Calculated properties

Within r2SCAN, orthorhombic rubidium peroxide (Rb2O2) (Immm) is found to have an ε∞ (r2SCAN) of 2.57.
monoclinic HgS3Zn2 (Cc) was studied in r2SCAN, where its ε∞ (r2SCAN) equals 6.37.